Computed values

Crystal	Space group	Case	Functional	Remark	Result
Tm2Pd3In(11-20)	P-3m1	-	r2SCAN meta-GGA	on (11−20), with the saddle 0.72 eV below the gas	r2SCAN H2S(g) dissociative chemisorption barrier 0.00 eV
Ni3Ti-type ZrPd3(0001)	-	-	r2SCAN meta-GGA	on the first side of (0001), with the saddle 0.66 eV below the gas	r2SCAN H2S(g) dissociative chemisorption barrier 0.00 eV
Sc2Pt3Si5(010)	Cmc21	-	r2SCAN meta-GGA	on (010), with the saddle 0.25 eV below the gas	r2SCAN H2S(g) dissociative chemisorption barrier 0.00 eV
PdGeSb(001)	Pbca	-	r2SCAN meta-GGA	on (001), S next to Ge, H to Pd	r2SCAN H2S(g) dissociative chemisorption barrier 0.16 eV; kinetic barrier to dissociation of surface-bound H2S with the r2SCAN meta-GGA 0.54 eV; r2SCAN transition-state energy for H2S dissociation 0.156 eV
SrNi3B(011)	Imma	-	the study of a molecule's splitting in DFT (r²SCAN, on a path from the gas that only a learned potential relaxed)	on (011)	r2SCAN H2S(g) dissociative chemisorption barrier 0.00 eV
FePd6Au(111)	Fm-3m	-	r2SCAN meta-GGA	on the FePd3 side of (111), with the saddle 0.78 eV below the gas	r2SCAN H2S(g) dissociative chemisorption barrier 0.00 eV
PrPdIn5	P4/mmm	(112) surface	r2SCAN meta-GGA	on (112), with the saddle 0.16 eV below the gas	r2SCAN H2S(g) dissociative chemisorption barrier 0.00 eV
Pd2TlIn2(0001)	P-3m1	-	r2SCAN meta-GGA	on (0001), with the saddle 0.26 eV below the gas	r2SCAN H2S(g) dissociative chemisorption barrier 0.00 eV
La2Pt6Al(0001)	P-3m1	-	r2SCAN meta-GGA	on (0001), with the saddle 0.04 eV below the gas	r2SCAN H2S(g) dissociative chemisorption barrier 0.00 eV
CaPdHg5	P4/mmm	(100) surface	r2SCAN meta-GGA	on (100), with the saddle 0.30 eV below the gas	r2SCAN H2S(g) dissociative chemisorption barrier 0.00 eV